Task: estimate the DFT (PBEsol) result for In$_{3}$AlAs$_{3}$Bi (R3m) (remark: without LO-TO splitting).
Answer: highest Γ-point phonon frequency 284 cm-1

Task: estimate the PET-MAD-S 1.6 (machine-learned potential) result for Nb$_{2}$HfYGe$_{2}$ (P4mm) (remark: without LO-TO splitting).
Answer: highest Γ-point phonon frequency 246 cm-1

Task: estimate the rVV10 result for GeSb2Se4 (R-3m) (at 1 GPa) (remark: without LO-TO splitting).
Answer: highest Γ-point phonon frequency 196 cm-1

Task: estimate the PET-OMAD-S (machine-learned potential) result for Al$_{2}$Hf$_{3}$B$_{4}$ (R32) (+1.6% uniaxial strain along [1-100]) (remark: without LO-TO splitting).
Answer: highest Γ-point phonon frequency 725 cm-1